Calculated properties

* LiAgSe (Cmme): DFT-PBEsol mean electronic relative permittivity 6.227, long-wavelength refractive index (mean over directions) 2.495